Ti(CH3)Cl3 adsorbed on Si-terminated C54-TiSi2(111) by r2SCAN+rVV10//rev-vdW-DF2 (remark: the same calculation in rev-vdW-DF2 missed its lab check; some starts fell apart, so it may be short-lived) → adsorption energy (negative if bound) -1.08 eV, formation energy (against Ti(s), CH4(g), HCl(g) and H2(g)) -4.24 eV
5-layer stack of BN in Ab Bc Ab Bc Cb stacking, site letters run upward through the stack, cations lowercase and anions uppercase by HSE06-D3(BJ) on r2SCAN+rVV10 geometries (remark: not checked against measurements) → electrostatic potential step (vacuum above minus below) 113.6 mV, out-of-plane 2D polarization (positive upward) 1.006 pC/m
Sn2/Cu(111), lowest-lying isomer found, unreacted with the support by r2SCAN+rVV10 (remark: this method missed its lab check) → binding energy per atom against isolated adatoms (positive if bound) 0.18 eV, energy to detach one atom as an isolated adatom 0.35 eV, binding energy per atom against free atoms (positive if bound) 3.79 eV
face-centred cubic iridium with a clean, flat (100) surface, surface unit cell of area 118 Å² by r2SCAN meta-GGA → relaxation of the top interlayer spacing (negative if it contracts) -6.1 %
reaction Ru(CH2CHCH2)2(cod)* + O* → Ru(cyclo[CCH2CH2CHCHCH2CH2CH])(CH2CHCH2)2* + OH* on Ru(0001), cod: 1,5-cyclooctadiene by RPBE//rev-vdW-DF2 (remark: this method puts whole depositions too far uphill) → reaction energy (each species adsorbed separately) -0.22 eV
polar Pca2₁ HfO2 containing Al on 6.25% of cation sites together with compensating O-site vacancies on 1.56% of O sites, lattice-matched to the polar phase's (001) plane under -2% biaxial strain, own minimum-energy orientation, cation disorder from a single Hf30Al2O63 SQS by HSE06 on r2SCAN+rVV10 geometries (remark: not checked against measurements) → highest filled level relative to the polar Pca21 film's (aligned at the anions) -0.11 eV, lowest empty level relative to the polar Pca21 film's (aligned at the anions) -0.23 eV
non-crystalline In–Ga–Zn oxide with [In]:[Ga]:[Zn] = 4:2:3, O atom (bonded to 2 In and 2 Zn; 2.87 Å from the defect) at an O vacancy (charge +2; the missing O was bonded to 2 In and 2 Zn; nearest metals Zn at 2.3 Å, In at 2.5 Å, Zn at 2.6 Å, In at 3.1 Å and In at 3.3 Å) by r2SCAN meta-GGA (remark: such values missed their lab check; a learned potential made the glass) → quadrupole coupling C_Q of ¹⁷O 4.00 MHz, field-gradient asymmetry η 0.70
gas-phase silylation reaction Al(C2H5)3 + SiH4 → Al(C2H5)2(SiH3) + C2H6 by r2SCAN-D4//ωB97X-D3(BJ) (remark: not checked against measurements) → activation enthalpy at 298 K (from separated reactants, singlet path) 88.8 kJ/mol
amorphous Al2O3 with 7.2 F atoms/nm², surface Al atom (bonded to F and 4 O, and to N of the adsorbate; 1.7 Å below the adsorbate-free surface's top heavy atom) beside intact adsorbed NH3, at a coverage of 0.90/nm² by r2SCAN on r2SCAN+rVV10 geometries (remark: one small patch, and a learned potential made the glass; the surface is metastable, as it has a lower form; a bond of the surface opens) → Bader charge of Al (ground state) 2.52 e, Bader charge of Al (with the core hole, counting its charge) 2.95 e
YAG (Al5Y3O12), Zn_i center, chemical potentials referenced to the elemental phases by r2SCAN with HSE06 band edges (remark: a lower state may be missing; not checked against measurements) → formation energy with Fermi level in mid gap 3.12 eV, most stable charge with Fermi level in mid gap 2 e
hydroxylated bixbyite In2O3(111), with 3.4 bridging OH per nm², after replacing 2.3 OH per nm² by Cl, reaction OH(surface) + 1/2 Cl2(g) → Cl(surface) + 1/2 O2(g) + 1/2 H2(g), A = 1.78 nm² per surface cell by RPBE//r2SCAN+rVV10 (remark: not checked against measurements) → mean reaction energy (from zero up to this coverage) 0.72 eV
equilibrium in water between reactants [TaOF3(OH)(H2O)]⁻ + HF and products [TaF4(OH)2]⁻ + H2O by LC-ωPBE-D3(BJ)/SMD//B3LYP-D4 with no outer waters (remark: not checked against measurements, and ωB97M-V/SMD's mean absolute error on binding constants is 8.1 log units) → log10 of the equilibrium constant at 25 °C 11.3
amorphous ternary oxide containing gallium and zinc in a mole ratio of 2 to 1, O atom (bonded to 2 Ga and 1 Zn; 2.94 Å from the defect) at an O vacancy holding one H (charge +1; as H on metal; the missing O was bonded to 2 Ga and 1 Zn; nearest metals Ga at 1.8 Å, Zn at 2.0 Å, Ga at 2.5 Å, Zn at 3.1 Å and Ga at 3.3 Å) by r2SCAN meta-GGA (remark: not checked against measurements; a learned potential made the glass; without the cell's charged background, about 0.2 eV higher per unit of positive charge; with the core hole its sign may differ) → initial-state O 1s binding-energy shift (relative to its element's mean in the defect-free film) -0.04 eV, initial-state O 1s binding-energy shift (relative to the same atom without the defect) -0.15 eV
Mo (Im-3m), unsupported (111) film with a thickness of 0.73 nm, made, number of atomic layers: 8, T: 300 K, transport axis: [1-21] by PBEsol on rescaled r2SCAN geometries (remark: not checked against measurements) → ballistic conductance per width 7.13 G₀/nm, ballistic conductance per cross-sectional area 0.765 ×10¹⁵ S/m², ratio to the bulk's ballistic conductance per area 0.598, ratio to the bulk's conductivity (at the same constant relaxation time) 0.241
adsorbed N2O on β-Si3N4(0001) terminated with 6.0 F plus 6.0 NH per nm², molecular adsorption, coverage 0.67 nm⁻² by r2SCAN+rVV10 → deformation energy of the surface 0.00 eV, deformation energy of the adsorbate 0.00 eV, interaction energy of the deformed adsorbate and surface -0.26 eV, nonlocal dispersion term of the adsorption energy -0.13 eV, zero-point energy change on adsorption 0.02 eV, highest harmonic wavenumber of the adsorbate 2345 cm-1
HfF4 (bulk) (C2/c), etch reaction HfF4(s) + TMEDA(g) → HfF4(TMEDA)(g) (TMEDA = tetramethylethylenediamine) by ωB97M-V//r2SCAN+rVV10 (remark: only r2SCAN+rVV10 has a lab check's verdict) → overall reaction energy per atom removed 0.58 eV
reaction SbH2(NCO)(g) + e⁻ → SbH(NCO)⁺(g) + H⁻(g) + e⁻ by PBE0-D3(BJ)//ωB97X-D3(BJ) (remark: not checked against measurements) → thermochemical threshold energy at 0 K 10.32 eV
a-HfO2 with a surface OH coverage of 6.7 per nm², reaction MoCl5 → MoCl4* + Cl* at a full inhibitor layer of acetylacetone (enol) (bound by Hacac + OH* → C5H7O2* + H2O; 3.3 per nm²), less one molecule per cell,, supercell area 1.19 nm², p_gas = 10 Pa by transition-state theory on r2SCAN+rVV10 (remark: not checked against measurements; from a constrained structure, not a true saddle; one patch of a glass that a learned potential made; the top may be a constrained point on the way into the layer; with estimated vibrations) → log10 of the prefactor of the reaction from the adsorbed state in s⁻¹ (400 °C) 12.0, log10 of the rate constant of the reaction from the adsorbed state in s⁻¹ (400 °C) 8.2
aluminum (110) surface, bare before adsorption, with 2.2 × 10¹⁴ O atoms/cm² adsorbed, removal of one surface atom as Al(g), A = 0.90 nm² per surface cell by RPBE//r2SCAN+rVV10 (remark: not checked against measurements; an upper bound) → removal energy (at the easiest site found, with any ligands taken from the surface) 3.35 eV
interstitial O in loosely packed, low-density amorphous InGaZnO4 (5.24 g/cm³), charge -1, with O bonded to Zn at 2.03 Å, Ga at 2.08 Å, In at 2.15 Å by r2SCAN meta-GGA (remark: a learned potential made the glass) → Bader charge of that O -0.97 e
OH-terminated Si(111) (one OH per surface Si atom), O atom (in ClMoO2; bonded to Mo; accepting an H bond from O; one of 2 alike) of the adsorbed product of the step O-H* + MoO2Cl2 → O-MoO2Cl* + HCl, at a coverage of 0.87/nm² by r2SCAN on r2SCAN+rVV10 geometries (remark: an idealized termination; the product may have lower forms) → Bader charge of O (ground state) -0.83 e
Ni-terminated δ-Ni2Si(100) with Al substituted for one Si atom 3.1 Å below the surface, b < a < c setting by BEEF-vdW on rescaled rev-vdW-DF2 geometries (remark: the same calculation in rev-vdW-DF2 missed its lab check on pure metals; the clean slab may be magnetic) → substitution energy (Al taken from solid Al, Si returned to solid Si) 0.15 eV
H-containing amorphous SiOCN (11 at.% H, simulated as Si40O40N18C10H14), one CO2 molecule, at rest in the deepest energy well of a single cell, centered 2.93 Å from the closest atom of the undisturbed matrix, with a closest contact of 2.40 Å between O and H by r2SCAN+rVV10 (remark: the glass is a bond-switching model; for the intact gas, which may also react with the glass) → harmonic wavenumber of the guest with the glass held still (7th highest mode) 70 cm-1, harmonic wavenumber of the guest with the glass held still (8th highest mode) 60 cm-1, harmonic wavenumber of the guest with the glass held still (9th highest mode) 50 cm-1
rock salt Al0.83Sc0.17N with Lu on 12.5% of the cation sites, stress-free, one quasi-random Al34Sc8Lu6N48 cell by DFT (PBEsol) (remark: not checked against measurements) → lattice constant a 4.236 Å
gas-phase reaction SiCl2(OH)2 → SiCl(OH)2 + Cl by r2SCAN-D4//PBE0-D3(BJ) → bond dissociation enthalpy at 298 K 467.1 kJ/mol
gas-phase dissociative ionization e⁻ + MgEtCl → MgCl⁺ + C2H5 + 2 e⁻ by r2SCAN-D4//ωB97X-D3(BJ) (remark: not checked against measurements) → thermochemical threshold energy at 0 K 9.89 eV
the gas-phase dissociative ionization e⁻ + HfCp2(OMe)2 → HfCp(OMe)2⁺ + Cp + 2 e⁻ by r2SCAN-D4//ωB97X-D3(BJ) (remark: not checked against measurements) → thermochemical threshold energy at 0 K 9.17 eV
Mo/Si-terminated tetragonal MoSi2(110) with one Mo atom at 4.6 Å depth replaced by Al by rev-vdW-DF2 (remark: this method missed its lab check on pure metals) → substitution energy (Al taken from solid Al, Mo returned to solid Mo) 3.14 eV
the gas-phase reaction MnI(CO)5 → MnI(CO)4 + CO by a collision-limit estimate on CCSD(T)//PBE0-D3(BJ) (remark: not checked against measurements) → log10 of an upper bound on the high-pressure rate constant in s⁻¹ (200 °C) 4.5, log10 of an upper bound on the high-pressure rate constant in s⁻¹ (300 °C) 6.9, log10 of an upper bound on the high-pressure rate constant in s⁻¹ (400 °C) 8.6
dissociation of Mo(NH)(OH)* into Mo(NH)* and OH* on Mo/N-terminated β-Mo2N(001) by rev-vdW-DF2 (remark: this method puts whole depositions too far uphill; the program warned about an electronic state) → reaction energy (each species adsorbed separately) 1.35 eV
amorphous ternary oxide containing indium and gallium in a mole ratio of 1 to 1, O atom (bonded to 1 In and 2 Ga; 3.75 Å from the defect) at an O vacancy holding one H (charge -1; as H on metal; the missing O was bonded to 4 In; nearest metals In at 2.1 Å, In at 2.3 Å, In at 2.3 Å, In at 2.6 Å and Ga at 3.1 Å) by HSE06 on r2SCAN geometries (remark: such values missed their lab check; a learned potential made the glass; it may ionize in a larger cell; metals trap two of the electrons, and in HSE06 such forms are almost never as stable as charge +1) → quadrupole coupling C_Q of ¹⁷O 5.37 MHz
an isolated pair of neutral Fe and Ru atoms, lowest electronic state found, relative to the separate atoms by scalar-relativistic LDA (remark: not checked against measurements) → interaction energy (1.2 Å apart) 29.66 eV, interaction energy (1.3 Å apart) 14.36 eV, interaction energy (1.4 Å apart) 5.542 eV, interaction energy (1.5 Å apart) 0.660 eV, interaction energy (1.6 Å apart) -1.933 eV, interaction energy (1.8 Å apart) -4.487 eV